Formula, Space group, Case, Theory, Result
Hf2GaSb3, No. 115, at 1.5 GPa, HISS, calculated energy band gap 0.0 eV
Ca5MgSSe5, No. 8, -, r²SCAN+rVV10, "calculated direct gap Eg,dir 3.214 eV"
La2NiAg, P4/mmm, -, HSE06, calculated energy band gap 0.0 eV
LiCaN, No. 62, -, LDA, cell volume per atom 13 Å^3/atom